amorphous Si₃N₄ surface with 4.3 NH₂ nm⁻² and 4.3 NH nm⁻², reaction N-H* + Hf(NMe2)4 → N-Hf(NMe2)3* + HNMe2 (Hf(NMe2)4 = tetrakis(dimethylamido)hafnium) at a full inhibitor layer of acetic acid (bound by AcOH + NH2* → C2H3O2* + NH3; 4.3 per nm²), less one molecule per cell,, 1.16 nm² cell, gas at 10 Pa by transition-state theory on ωB97M-V//r2SCAN+rVV10 (remark: not checked against measurements; its edge-sharing tetrahedra may be unusually reactive; one patch of a glass that a learned potential made; the slab has a lower form; with estimated vibrations) => log10 of the net rate per site in s⁻¹, ignoring competing reactions (150 °C) -5.2, log10 of the net rate per site in s⁻¹, ignoring competing reactions (250 °C) -5.2, log10 of the net rate per site in s⁻¹, ignoring competing reactions (350 °C) -5.1
first transition state in the aqueous cleavage of the Si-H bond of Si(GeH3)(SiH3)(OH)-H (a cluster model of SiGe) by F⁻, 3 further explicit waters, etchant at 1 mol/L, associative path; at this point: Si-F forms by B3LYP-D4/C-PCM => Si-H distance (bond to the leaving group) 1.487 Å, magnitude of the imaginary frequency 97 cm-1, Si-F distance (forming bond) 2.206 Å, angle between the forming bond and the bond to the leaving group 80 degrees
reaction Rh(acac)(cod)* + O* → Rh(cod)* + CH3C(O)2CHC(CH3)O* on Rh(211), acac: acetylacetonate, cod: 1,5-cyclooctadiene by r2SCAN+rVV10//rev-vdW-DF2 (remark: this method puts whole depositions too far uphill; the slab's lower magnetic state isn't used) => reaction energy (each species adsorbed separately) -0.70 eV
gaseous LuBr3, name: lutetium tribromide by binary-encounter-Bethe (BEB) theory on Hartree-Fock orbitals with an ωB97M-V threshold (remark: not checked against measurements; Hartree-Fock's electronic state may differ from DFT's) => peak total electron-impact ionization cross section 15.1 Å², electron energy at the peak of the ionization cross section 64 eV
amorphous In-Ga-Zn-O (In:Ga:Zn = 2:2:1), Ga atom (bonded to 6 O; 3.34 Å from the defect) at interstitial H (charge -1; as a hydroxyl; nearest metals Zn at 2.4 Å, In at 2.7 Å, In at 2.8 Å, Ga at 2.9 Å and In at 3.1 Å) by r²SCAN (remark: not checked against measurements; a learned potential made the glass; metals trap two of the electrons, and in HSE06 such forms are almost never as stable as charge +1; without the cell's charged background, about 0.2 eV higher per unit of positive charge; with the core hole its sign may differ) => initial-state Ga 1s binding-energy shift (relative to its element's mean in the defect-free film) -0.41 eV, initial-state Ga 1s binding-energy shift (relative to the same atom without the defect) -0.06 eV
aqueous conversion of [Zn(NO3)2(H2O)4] (octahedral, singlet, ligand bound by 2 O) to [Zn(NO3)2(H2O)2] (octahedral, singlet, ligand bound by 4 O), balanced by liquid water; ligand, in any protonation state: nitrate by LC-ωPBE-D3(BJ)/SMD//B3LYP-D4 with no outer waters (remark: not checked against measurements) => standard Gibbs energy change at 25 °C -8.9 kJ/mol
cleavage of hydrogen from surface-bound CH₃CH₂CH₂, with CH₃CH₂CH and H both staying adsorbed, on TaSi₂(10-12) terminated by silicon by rev-vdW-DF2 => C-H distance in the transition state (breaking bond) 1.77 Å, magnitude of the transition state's imaginary frequency (rigid slab) 914 cm-1, net Bader charge on the adsorbate in the transition state -1.06 e, zero-point correction to the forward barrier -0.14 eV
low-density non-crystalline InGaZnO₄ (mass density 4.75 g/cm³), O atom (bonded to 1 In, 1 Ga and 2 Zn; 3.64 Å from the defect) at an O vacancy holding two H (charge 0; as two H on metals; the missing O was bonded to 2 In, 1 Ga and 1 Zn; nearest metals Zn at 2.0 Å, Ga at 2.4 Å, In at 2.5 Å, In at 2.5 Å and Ga at 3.3 Å) by LAK on r2SCAN geometries (remark: such values missed their lab check; a learned potential made the glass) => quadrupole coupling C_Q of ¹⁷O -2.81 MHz
amorphous In-Ga-Zn-O (In:Ga:Zn = 5:1:3), In atom (bonded to 5 O; 3.01 Å from the defect) at interstitial H (charge -1; as a hydroxyl; nearest metals Ga at 2.4 Å, In at 2.4 Å, In at 2.7 Å, Ga at 2.9 Å and In at 2.9 Å) by r²SCAN (remark: not checked against measurements; a learned potential made the glass; the structure isn't a minimum in HSE06; metals trap two of the electrons, and in HSE06 such forms are almost never as stable as charge +1; includes a lasting rearrangement of the glass; without the cell's charged background, about 0.2 eV higher per unit of positive charge; with the core hole its sign may differ) => initial-state In 1s binding-energy shift (relative to its element's mean in the defect-free film) 0.15 eV, initial-state In 1s binding-energy shift (relative to the same atom without the defect) 0.09 eV
Mg-Si co-doped wurtzite GaN with 8.33% Mg and 8.33% Si on the cation sites, (0001) film at -2% biaxial strain, one quasi-random Ga40Mg4Si4N48 cell by r²SCAN (remark: not checked against measurements) => electromechanical coupling kt² 0.6 %
orthorhombic Hf₀.₅Zr₀.₅O₂ capacitor with W(001) electrodes and 6.0 excess oxygen atoms per nm², O atom (bonded to 2 Hf at 2.06 to 2.18 Å and 1 W at 2.09 Å; 2.0 Å from the defect's centre; 2.1 Å into the orthorhombic Hf0.5Zr0.5O2 from the electrode's outer plane that the polarization points away from) at an O vacancy (3.9 Å into the orthorhombic Hf0.5Zr0.5O2 from the electrode's outer plane that the polarization points away from) in a stack by r2SCAN ΔSCF (remark: atoms' shifts narrowly missed their lab check; one small model of the interface; the stack has a lower, rebuilt form; includes a wider rearrangement of the stack) => core-level O 1s binding-energy shift (relative to the same atom without the defect) 0.40 eV
the aqueous conversion of [MoO(O2)2(OH)]⁻ (roughly pentagonal pyramidal, singlet, ligand bound by 4 O) to [MoO(O2)2(OH)(H2O)]⁻ (pentagonal bipyramidal, singlet, ligand bound by 4 O), balanced by liquid water; ligand, in any protonation state: peroxide by ωB97M-V/SMD//B3LYP-D4 with no outer waters (remark: not checked against measurements) => standard Gibbs energy change at 25 °C 5.7 kJ/mol